DFT results

Q: What does r2SCAN+rVV10 give for a Ti atom (bonded to 4 Cl, and to 2 F of the surface) of intact adsorbed TiCl4 on fluorinated monoclinic HfO2(-111), with 18.3 F per nm² (coverage 0.76 per nm²) (remark: the surface is metastable, as it has a lower form; partly dissociated, with a bond stretched by over 18%; a bond of the surface opens)?
A: The shortest bond length Ti-Cl is 2.17 Å, the longest bond length Ti-Cl is 2.73 Å, the shortest bond length Ti-F (to the surface) is 2.07 Å, the longest bond length Ti-F (to the surface) is 2.10 Å and the height above the adsorbate-free surface's top heavy atom is 1.3 Å.

Task: estimate the r²SCAN result for an O atom (bonded to 3 In; 2.35 Å from the defect) at interstitial H (charge +1; as a hydroxyl; nearest metals Ga at 2.4 Å, In at 2.7 Å, Ga at 3.0 Å, Zn at 3.1 Å and Ga at 3.4 Å) in amorphous multicomponent oxide with In, Ga and Zn cations in a mole ratio of 1:4:1 (remark: such values missed their lab check; a learned potential made the glass).
Answer: quadrupole coupling C_Q of ¹⁷O 4.95 MHz and field-gradient asymmetry η 0.28

Task: estimate the transition-state theory on RPBE//r2SCAN+rVV10 result for the reaction H2S(g) → SH* + H* (dissociative adsorption; SH goes to the Ga atom and H to the P atom) at the two atoms of one dimer (bare Ga and bare P) on clean GaP(001)-2×4 with mixed dimers (2.36 nm² cell) (remark: r2SCAN+rVV10 missed its lab check on barriers).
Answer: log10 of the rate of crossing the barrier in s⁻¹ (from the gas at 1 Torr, per free site, 400 °C) 1.4, log10 of the rate of crossing the barrier in s⁻¹ (from the gas at 1 Torr, per free site, 550 °C) 1.7 and log10 of the rate of crossing the barrier in s⁻¹ (from the gas at 1 Torr, per free site, 700 °C) 1.9

Task: estimate the PBE0-D3(BJ)/SMD//B3LYP-D4 result for Si-O bond rupture in the Si(CF3)(OH)2-OSiH3 model cluster by acid hydrolysis with H3O⁺(aq), representing a low-k film or a silane monolayer (1 M etchant, 3 more waters treated explicitly, associative channel) (remark: this method missed its lab check; probably too high, as the hydronium must stay beside the bond).
Answer: Gibbs energy of the product complex relative to the separated reactants (25 °C) 51.4 kJ/mol

Q: What does rev-vdW-DF2 give for adsorbed N(CH3)2 on the Si-terminated (10-12) surface of NbSi2 at a preadsorbed Si coverage of 13.7 atoms nm⁻² (slab cell with a surface area of 1.53 nm²) (remark: this method missed its lab check on clean surfaces; the surface itself rearranges; the layer rearranges into a higher form than its reference, and a lower one may exist; the layer has a lower arrangement that the search missed)?
A: The formation energy (against CH4(g), NH3(g) and H2(g)) is 0.84 eV and the change in adsorption energy from the clean surface (positive if weaker) is 0.30 eV.

Q: What does rev-vdW-DF2 give for an ordered monolayer of the thiol C7H8S (R-SH → RS* + ½ H2, R = benzyl) on adsorbate-free TiN(100) (molecular coverage 3.2 nm⁻², 2 per periodic cell) (remark: this kind of calculation missed its lab check)?
A: The monolayer thickness (from the uncoated surface's top atom to the molecules', not counting H) is 6.0 Å.

Task: estimate the rev-vdW-DF2 result for an ordered monolayer of the sulfonic acid C12H26O3S (R-SO3H → RSO3* + H*, R = dodecyl, H* on a surface anion) on bare tetragonal SrTiO3(001), TiO2-ended (remark: this kind of calculation missed its lab check).
Answer: packing density with the lowest energy per molecule (out of 2.2, 3.3 and 4.95) 3.30 molecules/nm²

Q: What does DD-RSH-CAM give for Pt substituting for Li in ferroelectric lithium metatantalate (space group R3c, rhombohedral)?
A: The distance from the Pt atom to its nearest neighbour, O (charge +3) is 1.97 Å, the displacement of the Pt atom from the lattice site (charge +3) is 0.33 Å, the distance from the Pt atom to its nearest neighbour, O (charge +2) is 2.01 Å, the displacement of the Pt atom from the lattice site (charge +2) is 0.27 Å, the distance from the Pt atom to its nearest neighbour, O (charge +1) is 2.04 Å and the displacement of the Pt atom from the lattice site (charge +1) is 0.26 Å.

Q: What does RPBE//rev-vdW-DF2 give for the surface step SiH3N(CH3)2* → N(CH3)2* + SiH3* on Si-terminated tetragonal MoSi2(112) with a preadsorbed Br coverage of 6.5 nm⁻² (slab cell with a surface area of 1.24 nm²) (remark: the surface itself rearranges; the layer rearranges into a higher form than its reference, and a lower one may exist; the layer has a lower arrangement that the search missed; the barrier may be too high, as the path starts above the reactants' lowest state; the reactant is unbound in this method, so this means little)?
A: The activation barrier from the adsorbed reactant is 2.03 eV.

Q: What does transition-state theory on r2SCAN+rVV10 give for a single Zr adatom at a close-packed step of Ir(100) (remark: this method missed its lab check on barriers)?
A: The rate per path of descending the step by a hop (25 °C) is 1.5e-18 s⁻¹, the rate per path of descending the step by a hop (100 °C) is 1.8e-12 s⁻¹, the rate per path of descending the step by a hop (250 °C) is 1.5e-05 s⁻¹ and the rate per path of descending the step by a hop (400 °C) is 0.10 s⁻¹.

Q: What does r2SCAN on r2SCAN+rVV10 geometries give for an O atom (in C4H13N2O3Si; bonded to O and C) of the adsorbed product of the step O-SiH(NMe2)2* + O3 → O-SiH(NMe2)(NMeCH2-OOOH)* (earlier: SiH(NMe2)3 binds at O-H and loses NMe2 as HNMe2) on SiO2(101) (α-cristobalite, single SiOH: 4.9 nm⁻²) (at a coverage of 0.61/nm²) (remark: the product may have lower forms)?
A: The Bader charge of O (ground state) is -0.55 e.

Task: estimate the r²SCAN result for an O atom (bonded to 1 Ga and 2 Zn; 3.07 Å from the defect) at an O vacancy (charge 0; the missing O was bonded to 2 Ga and 1 Zn; nearest metals Ga at 1.4 Å, Zn at 1.9 Å, Ga at 2.0 Å, Ga at 3.3 Å and Ga at 3.4 Å) in amorphous Ga-Zn-O with Ga:Zn = 1:1 (remark: not checked against measurements; a learned potential made the glass; with the core hole its sign may differ).
Answer: initial-state O 1s binding-energy shift (relative to its element's mean in the defect-free film) -0.59 eV and initial-state O 1s binding-energy shift (relative to the same atom without the defect) -0.03 eV

Q: What does HSE06 give for an O vacancy in theta-aluminum(III) oxide (O site, CN = 3 (Al), d_avg = 1.79 Å, M = 0 μB (q = 0), 1 μB (q = -1)) (remark: from an extrapolated curve; such values missed their lab check)?
A: The relaxation energy (charge -1, from the geometry of charge 0) is 1.10 eV and the Huang Rhys factor (charge -1, from the geometry of charge 0) is 16.

Q: What does RPBE//rev-vdW-DF2 give for SiH2Cl2* → SiHCl2* + H* on Ni/Si-terminated NiSi(111) with 2.6 preadsorbed PF3 per nm² (slab cell with a surface area of 1.16 nm²) (remark: the barrier may be too high, as the path starts above the reactants' lowest state; the layer rearranges into a higher form than its reference, and a lower one may exist; the reactant is unbound in this method, so this means little)?
A: The activation barrier from the adsorbed reactant is 1.12 eV.

Q: What does LAK on r2SCAN geometries give for an In atom (bonded to 6 O; 3.46 Å from the defect) at an O vacancy holding one H (charge +1; as H on metal; the missing O was bonded to 3 In and 1 Zn; nearest metals Zn at 2.0 Å, In at 2.1 Å, In at 2.2 Å, In at 2.8 Å and In at 3.5 Å) in amorphous In-Zn oxide (In:Zn = 2:1) (remark: such values missed their lab check, which had only other elements; a learned potential made the glass)?
A: The quadrupole coupling C_Q of ¹¹⁵In is 89 MHz.

Task: estimate the HSE06 ΔSCF on r2SCAN+rVV10 geometries result for a C atom (in C4F3; bonded to 2 C and F) of reacted hexafluorobutadiene (split into 3 × F (on La) and C4F3 (on La and O)) on adsorbate-free hexagonal La2O3(0001) (at a coverage of 0.83/nm²) (remark: not checked against measurements; other products may be lower; a little less sure, as it converged slowly).
Answer: core-level C 1s binding-energy shift (relative to C bonded to 2 C and F in gaseous C4F6) -1.82 eV

Q: What does RPBE on r2SCAN geometries give for interstitial Na in titanium carbosilicide (space group P6_3/mmc, hexagonal) (remark: not checked against measurements; it pushes an atom of Si off its site)?
A: The solution energy (against bulk Na) is 3.76 eV.

Task: estimate the r2SCAN+rVV10 result for an MFM capacitor at V = 0 (film: Pca21 Hf0.5Zr0.5O2 (001), both electrodes: Mo (110)) (8 cation monolayers, chemically ordered alloy, epitaxially strained bcc Mo, ideal abrupt monodomain, nonpolar reference cubic fluorite, Ru substituted for the electrode metal in the plane next to the film at the top interface) (remark: not checked against measurements; an electrode reconstructed; such voltages were far off in lab checks, mostly with the wrong sign).
Answer: built-in voltage (top electron barrier minus bottom, at zero displacement field) 0.59 V

Q: What does r²SCAN give for interstitial I in ruthenium monosilicide (space group Pm-3m, cubic) (ground-state site, kick-out geometry with I on the Si site, I neighbors: 8 Ru and 7 Si, matrix Si shifted off-lattice) (remark: rough, from a coarse k-mesh)?
A: The relaxation volume is 38.4 Å³.

Task: estimate the RPBE//rev-vdW-DF2 result for an adlayer of NH on Al-terminated Ni2Al3(10-11) (1.21 nm² cell) (remark: not checked against measurements; the surface itself rearranges; lies above a mixture of thinner and denser layers in rev-vdW-DF2).
Answer: mean formation energy per adsorbate (11.6 per nm², against NH3(g) and H2(g)) -0.39 eV

Q: What does optB88-vdW//rev-vdW-DF2 give for the elementary step SiH3Cl* → SiH2Cl* + H* on the Si-terminated (10-12) surface of TaSi2 at a preadsorbed Si coverage of 11.8 nm⁻² (slab cell with a surface area of 1.53 nm²) (remark: not checked against measurements)?
A: The reaction energy (each species adsorbed separately) is -1.05 eV.

Q: What does r²SCAN give for a Si dangling bond (backed by three O) with added H near the interface of SiO2 on Si(001) under 1.5% biaxial tension (at a depth of 3.6 Å in amorphous SiO2 from interface 2) (remark: one site in one model; a lower structure may be missing; the same calculation in HSE06 missed its lab check)?
A: The binding energy (positive if bound) relative to a free H atom (charge 0 before and after) is 4.22 eV, the binding energy (positive if bound) relative to a free H atom (Fermi level at the VBM of Si) is 4.22 eV, the binding energy (positive if bound) relative to a free H atom (Fermi level at mid-gap of Si) is 4.22 eV and the binding energy (positive if bound) relative to a free H atom (Fermi level at the CBM of Si) is 4.22 eV.

Task: estimate the HSE06-D3(BJ)//r2SCAN+rVV10 result for the reaction GeH4(g) → GeH3* + H* (dissociative adsorption; GeH3 goes to the In rest atom and H to the In adatom) at an adatom and the nearest rest atom (bare In and bare In) on clean InN(0001) 2x2, In adatom model (in-plane supercell area 1.30 nm²) (remark: r2SCAN+rVV10 missed its lab check on barriers; its electronic state is in doubt; the path was followed in a higher electronic state; the surface has already gained unpaired spins).
Answer: activation barrier (from the adsorbed state) 0.65 eV and overall barrier (largest rise from any state to a later one) 0.65 eV

Task: estimate the HSE06 result for P substituting for Bi in rhombohedral dibismuth triselenide (remark: a charge may not be stable; a further charge may be stable; this method missed its lab check).
Answer: highest stable charge 2 e and lowest stable charge 0.00 e

Task: estimate the r²SCAN result for a free-standing (112) nanofilm (thickness 0.68 nm) of niobium monoarsenide (space group I4_1md, tetragonal) ([1-10] transport at 300 K, asymmetrically terminated film of 6 atomic planes, Nb-terminated top side decorated with ordered Cl adatoms at an areal density of 3.2 nm⁻², using atomic-sphere projection weights) (remark: magnetic here, unlike the bulk, perhaps spuriously; functionals differ widely on its moments; very sensitive to the Fermi level).
Answer: share of the ballistic conductance (on the adsorbed Cl) 1.3 %, share of the ballistic conductance (layer 1 from the top, Nb) 43.8 %, share of the ballistic conductance (layer 2 from the top, As) 5.4 %, share of the ballistic conductance (layer 3 from the top, Nb) 22.4 %, share of the ballistic conductance (layer 4 from the top, As) 2.0 % and share of the ballistic conductance (layer 5 from the top, Nb) 23.5 %

Task: estimate the BEEF-vdW on rescaled rev-vdW-DF2 geometries result for Mo substituting for one Al atom in the top layer of Al/Ru-terminated RuAl(110) (remark: the same calculation in rev-vdW-DF2 missed its lab check on pure metals).
Answer: substitution energy (Mo taken from solid Mo, Al returned to solid Al) 1.12 eV and segregation energy (from the like site 4.2 Å deep, negative if this site is favored) 0.47 eV

Task: estimate the rev-vdW-DF2 result for the cleavage reaction N2H4(a) → 2 NH2(a) on the C6H6-covered Mo(110) facet (1.7 C6H6 per square nanometre) (slab cell with a surface area of 1.75 nm²) (remark: this method missed its lab check on clean surfaces' barriers; the clean surface's cell may differ in width).
Answer: energy of the transition state less that on the clean surface, both relative to the gas 0.28 eV

Task: estimate the HSE06 result for Ge substituting for Ga complexed with a native O interstitial in beta-gallium sesquioxide (charge 0, spin 1/2, on the Ga site with 4 O at a mean 1.84 Å, about C1 symmetry, nucleus: Ge with 5 O at 1.79 to 1.88 Å, part of the defect, 1.88 Å from the atom with the most spin) (remark: this charge is never the stable one; the isotropic part lacks core polarization).
Answer: isotropic ⁷³Ge hyperfine coupling a 9.68 MHz and axial ⁷³Ge hyperfine coupling b (A∥ = a + 2b) -0.34 MHz

Q: What does r²SCAN give for a vacancy of Cd next to interstitial H in zinc-blende CdTe (space group F-43m) (charge +1, Cs symmetry, local vibrational mode: the highest of 3 found about its light atoms, mainly a stretch of Te-H)?
A: The isotope shift of the harmonic wavenumber (D in place of the defect's H) is -602.2 cm-1 and the harmonic H/D wavenumber ratio (D in place of the defect's H) is 1.408.

Q: What does B3LYP-D4/C-PCM give for the second intermediate (Int2) for OH⁻ attack on Si(OH)3-Ge(GeH3)3 (a cluster representing SiGe) leading to Si–Ge bond rupture in water (3 further explicit waters, etchant at 1 mol/L, associative path; at this point: with the bond broken and a new group on the center)?
A: The Si-Ge distance (bond to the leaving group) is 4.291 Å.

Q: What does r2SCAN+rVV10 give for Ge(100)-(2×1):H (one H on each dimer atom) with 1.6 H per nm² replaced by Br (1.28 nm² slab cell)?
A: The mean Bader charge (added Br bonded to 1 Ge) is -0.48 e and the mean Br-Ge bond length (added Br bonded to 1 Ge) is 2.345 Å.

Task: estimate the HSE06 ΔSCF on r2SCAN+rVV10 geometries result for an N atom (in H3N2; bonded to H and N, and to Ti of the surface; accepting an H bond from O) of the adsorbed product of the step N2H4 → NHNH2* + H* (N2H4 dissociates at a bond to H) on bare r-TiO2(110) (rutile phase) (at a coverage of 0.87/nm²) (remark: not checked against measurements; the product may have lower forms).
Answer: core-level N 1s binding-energy shift (relative to N bonded to 2 H and N in gaseous N2H4) -1.61 eV